Computed values

Crystal	Case	Method	Remark	Fermi contact term for ¹¹⁵In [MHz]	Smallest-magnitude principal value of the ¹¹⁵In hyperfine tensor [MHz]	¹¹⁵In hyperfine coupling tensor principal component (intermediate in magnitude) [MHz]	Largest-magnitude principal value of the ¹¹⁵In hyperfine tensor [MHz]
a-InGaZnO$_{4}$ at a low density of 5.24 g/cm³	In atom (neighbours O at 2.07, 2.07, 2.11, 2.12 and 2.32 Å; nearest metal Zn at 2.96 Å; 5.73 Å from the defect) at an O vacancy holding one H (charge 0; as H on metal; the missing O was bonded to 2 In and 2 Zn; nearest metals In at 2.1 Å, Zn at 2.4 Å, In at 2.4 Å, Zn at 2.6 Å and Ga at 4.1 Å)	DFT (r2SCAN)	not checked against measurements; a learned potential made the glass; this method's Ga and In couplings were 30 to 70% too small in two measured radicals; the isotropic part lacks core polarization; this form is never the stable one in HSE06	90.8	88.2	88.7	95.6
amorphous In-Ga-Zn oxide (In:Ga:Zn = 1:2:1)	In atom (neighbours O at 2.05, 2.07, 2.21 and 2.46 Å; nearest metal Ga at 3.00 Å; 3.46 Å from the defect) with the most spin in its sphere at an O vacancy holding one H (charge 0; as H on metal; the missing O was bonded to 1 In and 2 Ga; nearest metals Ga at 1.9 Å, Ga at 1.9 Å, Zn at 3.0 Å, Ga at 3.1 Å and Ga at 3.2 Å)	HSE06 on r²SCAN geometries	not checked against measurements; a learned potential made the glass; this method's Ga and In couplings were 30 to 70% too small in two measured radicals; the isotropic part lacks core polarization; this form is never the stable one in HSE06	5520	5430	5434	5695
amorphous indium gallium zinc oxide with an atomic ratio of In:Ga:Zn = 3:1:1	In atom (neighbours O at 2.09, 2.11, 2.13 and 2.13 Å; nearest metal Ga at 3.39 Å; 2.12 Å from the defect) at an O vacancy (charge +1; the missing O was bonded to 3 In; nearest metals In at 2.1 Å, In at 2.1 Å, In at 2.1 Å, Ga at 3.5 Å and In at 3.8 Å)	DFT (r2SCAN)	not checked against measurements; a learned potential made the glass; this method's Ga and In couplings were 30 to 70% too small in two measured radicals; the isotropic part lacks core polarization; this form is never the stable one in HSE06	544	519	524	590
amorphous indium gallium zinc oxide with an atomic ratio of In:Ga:Zn = 5:1:3	In atom (neighbours O at 2.12, 2.14, 2.19, 2.21, 2.23 and 2.24 Å; nearest metal Zn at 2.91 Å; 3.86 Å from the defect) at interstitial H (charge 0; as H on metal; nearest metals Zn at 1.7 Å, In at 2.2 Å, Zn at 2.6 Å, Ga at 3.0 Å and Ga at 3.2 Å)	DFT (r2SCAN)	a learned potential made the glass; the structure isn't a minimum in HSE06; this method's Ga and In couplings were 30 to 70% too small in two measured radicals; the isotropic part lacks core polarization; this form is never the stable one in HSE06	-29.1	-28.6	-29.0	-29.5
In-Zn-O in the amorphous phase (In:Zn at. ratio 1:2)	In atom (neighbours O at 2.05, 2.05, 2.08 and 2.10 Å; nearest metal Zn at 3.06 Å; 2.52 Å from the defect) at an O vacancy (charge +1; the missing O was bonded to 4 In; nearest metals In at 1.9 Å, In at 2.0 Å, In at 2.5 Å, Zn at 2.9 Å and In at 3.0 Å)	DFT (r2SCAN)	not checked against measurements; a learned potential made the glass; it may ionize in a larger cell; this method's Ga and In couplings were 30 to 70% too small in two measured radicals; the isotropic part lacks core polarization; this form is never the stable one in HSE06	40.0	37.7	38.3	43.9
amorphous In-Ga-Zn oxide (In:Ga:Zn = 1:3:6)	In atom (neighbours O at 2.09, 2.09, 2.16, 2.24, 2.24 and 2.29 Å; nearest metal Ga at 3.02 Å; 4.97 Å from the defect) at an O vacancy holding one H (charge 0; as H on metal; the missing O was bonded to 1 Ga and 2 Zn; nearest metals Ga at 1.7 Å, Zn at 1.8 Å, Zn at 2.2 Å, Zn at 2.6 Å and Ga at 3.2 Å)	DFT (r2SCAN)	not checked against measurements; a learned potential made the glass; this method's Ga and In couplings were 30 to 70% too small in two measured radicals; the isotropic part lacks core polarization; this form is never the stable one in HSE06	101	99.0	99.0	107
amorphous indium gallium zinc oxide with an atomic ratio of In:Ga:Zn = 1:1:2	In atom (neighbours O at 2.03, 2.13, 2.22, 2.23, 2.28 and 2.31 Å; nearest metal Zn at 3.14 Å; 4.95 Å from the defect) at an O vacancy holding one H (charge 0; as H on metal; the missing O was bonded to 3 In and 1 Zn; nearest metals Zn at 1.9 Å, In at 2.2 Å, In at 2.8 Å, In at 3.4 Å and Zn at 3.8 Å)	DFT (r2SCAN)	not checked against measurements; a learned potential made the glass; this method's Ga and In couplings were 30 to 70% too small in two measured radicals; the isotropic part lacks core polarization; this form is never the stable one in HSE06	44.3	42.6	42.9	47.5
amorphous In-Ga-Zn oxide (In:Ga:Zn = 3:2:1)	In atom (neighbours O at 2.05, 2.10, 2.11, 2.18 and 2.38 Å; nearest metal In at 3.10 Å; 3.86 Å from the defect) at an O vacancy (charge +1; the missing O was bonded to 2 In and 1 Ga; nearest metals In at 1.8 Å, In at 2.1 Å, Ga at 2.3 Å, In at 3.0 Å and Ga at 3.4 Å)	LAK on r²SCAN geometries	not checked against measurements; a learned potential made the glass; it may ionize in a larger cell; the isotropic part lacks core polarization; this form is never the stable one in HSE06	48.0	47.1	47.3	49.7
In-Zn-O in the amorphous phase (In:Zn at. ratio 1:1)	In atom (neighbours O at 2.09, 2.14, 2.14, 2.14 and 2.25 Å; nearest metal In at 2.92 Å; 4.5 Å from the defect) at an O vacancy (charge +1; the missing O was bonded to 3 In; nearest metals In at 1.9 Å, In at 2.1 Å, In at 2.7 Å, Zn at 3.0 Å and Zn at 3.3 Å)	DFT (r2SCAN)	not checked against measurements; a learned potential made the glass; this method's Ga and In couplings were 30 to 70% too small in two measured radicals; the isotropic part lacks core polarization; this form is never the stable one in HSE06	-24.2	-23.0	-24.7	-24.9
amorphous indium gallium zinc oxide with an atomic ratio of In:Ga:Zn = 3:1:2	In atom (neighbours O at 2.08, 2.12, 2.15, 2.16 and 2.24 Å; nearest metal Zn at 3.17 Å; 2.75 Å from the defect) at interstitial H (charge 0; as H on metal; nearest metals Zn at 1.8 Å, In at 2.3 Å, In at 2.8 Å, Zn at 3.0 Å and Ga at 3.1 Å)	DFT (r2SCAN)	a learned potential made the glass; the structure isn't a minimum in HSE06; this method's Ga and In couplings were 30 to 70% too small in two measured radicals; the isotropic part lacks core polarization; this form is never the stable one in HSE06	-68.5	-66.9	-67.7	-71.0
In-Zn-O in the amorphous phase (In:Zn at. ratio 1:3)	In atom (neighbours O at 2.06, 2.08, 2.10, 2.19 and 2.27 Å; nearest metal Zn at 3.07 Å; 4.53 Å from the defect) at interstitial H (charge 0; as H on metal; nearest metals Zn at 1.7 Å, Zn at 2.1 Å, Zn at 2.8 Å, Zn at 3.0 Å and Zn at 3.1 Å)	LAK on r²SCAN geometries	a learned potential made the glass; the structure isn't a minimum in HSE06; the isotropic part lacks core polarization; this form is never the stable one in HSE06	-27.7	-26.2	-28.4	-28.5
amorphous In-Ga-Zn oxide (In:Ga:Zn = 4:2:3)	In atom (neighbours O at 2.08, 2.08, 2.10, 2.14 and 2.22 Å; nearest metal Zn at 2.97 Å; 3.18 Å from the defect) at interstitial H (charge 0; as H on metal; nearest metals Zn at 1.7 Å, In at 2.4 Å, Zn at 3.0 Å, In at 3.2 Å and Zn at 3.2 Å)	LAK on r²SCAN geometries	a learned potential made the glass; the structure isn't a minimum in HSE06; the isotropic part lacks core polarization; this form is never the stable one in HSE06	-36.1	-35.3	-36.1	-36.9
amorphous indium gallium zinc oxide with an atomic ratio of In:Ga:Zn = 2:1:2	In atom (neighbours O at 2.09, 2.12, 2.19, 2.24, 2.35 and 2.49 Å; nearest metal Zn at 2.97 Å; 4.72 Å from the defect) at an O vacancy (charge +1; the missing O was bonded to 1 In and 2 Ga; nearest metals Ga at 1.6 Å, Ga at 2.0 Å, In at 2.5 Å, Zn at 3.4 Å and Zn at 3.5 Å)	DFT (r2SCAN)	not checked against measurements; a learned potential made the glass; the structure isn't a minimum in HSE06; it may ionize in a larger cell; this method's Ga and In couplings were 30 to 70% too small in two measured radicals; the isotropic part lacks core polarization; this form is never the stable one in HSE06	51.6	50.8	51.0	53.1
amorphous indium gallium zinc oxide with an atomic ratio of In:Ga:Zn = 2:1:1	In atom (neighbours O at 2.11, 2.13, 2.15, 2.28, 2.29 and 2.48 Å; H at 2.03 Å; nearest metal Zn at 2.87 Å; 2.03 Å from the defect) at an O vacancy holding one H (charge 0; as H on metal; the missing O was bonded to 3 In and 1 Zn; nearest metals In at 1.8 Å, Zn at 2.1 Å, In at 2.2 Å, In at 2.4 Å and Ga at 3.3 Å)	LAK on r²SCAN geometries	not checked against measurements; a learned potential made the glass; it may ionize in a larger cell; the isotropic part lacks core polarization; this form is never the stable one in HSE06	73.0	63.0	64.0	91.0
In-Ga-O in the amorphous phase (In:Ga at. ratio 1:1)	In atom (neighbours O at 2.12, 2.13, 2.14, 2.15 and 2.31 Å; nearest metal In at 3.43 Å; 4.74 Å from the defect) at an O vacancy (charge +1; the missing O was bonded to 1 In and 2 Ga; nearest metals In at 1.5 Å, Ga at 1.8 Å, Ga at 3.5 Å, Ga at 3.5 Å and In at 3.5 Å)	HSE06 on r²SCAN geometries	not checked against measurements; a learned potential made the glass; this method's Ga and In couplings were 30 to 70% too small in two measured radicals; the isotropic part lacks core polarization; this form is never the stable one in HSE06	47.6	45.6	45.9	51.4
amorphous In-Ga-Zn oxide (In:Ga:Zn = 2:3:1)	In atom (neighbours O at 2.05, 2.09, 2.13, 2.18 and 2.39 Å; nearest metal Ga at 3.14 Å; 2.39 Å from the defect) at an O vacancy (charge +1; the missing O was bonded to 2 In, 1 Ga and 1 Zn; nearest metals In at 1.9 Å, Zn at 2.2 Å, In at 2.4 Å, Ga at 2.6 Å and Ga at 3.7 Å)	DFT (r2SCAN)	not checked against measurements; a learned potential made the glass; it may ionize in a larger cell; this method's Ga and In couplings were 30 to 70% too small in two measured radicals; the isotropic part lacks core polarization; this form is never the stable one in HSE06	102	100	101	104
amorphous In-Ga-Zn oxide (In:Ga:Zn = 5:1:6)	In atom (neighbours O at 2.09, 2.10 and 2.13 Å; nearest metal Zn at 3.06 Å; 2.38 Å from the defect) with the most spin in its sphere at an O vacancy holding two H (charge +1; as one H on metal and a hydroxyl; the missing O was bonded to 2 In and 1 Ga; nearest metals Ga at 1.9 Å, In at 2.4 Å, In at 2.5 Å, Zn at 3.2 Å and Zn at 3.7 Å)	DFT (r2SCAN)	not checked against measurements; a learned potential made the glass; this method's Ga and In couplings were 30 to 70% too small in two measured radicals; the isotropic part lacks core polarization; this form is never the stable one in HSE06	6473	6368	6371	6682
In-Zn-O in the amorphous phase (In:Zn at. ratio 1:5)	In atom (neighbours O at 2.07, 2.07, 2.09, 2.12 and 2.50 Å; nearest metal Zn at 3.13 Å; 3.57 Å from the defect) at interstitial H (charge 0; as H on metal; nearest metals Zn at 1.7 Å, Zn at 1.7 Å, Zn at 2.6 Å, Zn at 2.8 Å and Zn at 2.9 Å)	LAK on r²SCAN geometries	a learned potential made the glass; the isotropic part lacks core polarization; this form is never the stable one in HSE06	-36.2	-35.5	-36.1	-37.0
amorphous indium gallium zinc oxide with an atomic ratio of In:Ga:Zn = 2:1:3	In atom (neighbours O at 2.12, 2.21, 2.22, 2.23, 2.29 and 2.31 Å; nearest metal Zn at 3.06 Å; 3.09 Å from the defect) at interstitial H (charge 0; as H on metal; nearest metals Zn at 1.7 Å, In at 2.0 Å, Zn at 2.8 Å, Zn at 2.9 Å and Zn at 3.0 Å)	DFT (r2SCAN)	a learned potential made the glass; the structure isn't a minimum in HSE06; this method's Ga and In couplings were 30 to 70% too small in two measured radicals; the isotropic part lacks core polarization; this form is never the stable one in HSE06	-35.9	-35.0	-35.6	-36.9
amorphous indium gallium zinc oxide with an atomic ratio of In:Ga:Zn = 4:1:1	In atom (neighbours O at 2.04, 2.07, 2.13 and 2.15 Å; nearest metal Zn at 3.14 Å; 2.51 Å from the defect) at an O vacancy holding one H (charge 0; as H on metal; the missing O was bonded to 1 In and 2 Ga; nearest metals In at 1.9 Å, Zn at 2.0 Å, In at 2.4 Å, In at 2.5 Å and Ga at 3.4 Å)	LAK on r²SCAN geometries	not checked against measurements; a learned potential made the glass; the structure isn't a minimum in HSE06; the isotropic part lacks core polarization; this form is never the stable one in HSE06	-70.4	-59.1	-74.2	-77.8
amorphous In-Ga-Zn oxide (In:Ga:Zn = 1:3:2)	In atom (neighbours O at 2.11, 2.15, 2.15, 2.19 and 2.25 Å; H at 2.17 Å; nearest metal Ga at 2.99 Å; 2.17 Å from the defect) at interstitial H (charge 0; as H on metal; nearest metals Zn at 1.9 Å, In at 2.2 Å, Ga at 2.2 Å, Ga at 3.1 Å and Ga at 3.3 Å)	HSE06 on r²SCAN geometries	a learned potential made the glass; the structure isn't a minimum in HSE06; this method's Ga and In couplings were 30 to 70% too small in two measured radicals; the isotropic part lacks core polarization; this form is never the stable one in HSE06	-231	-224	-231	-237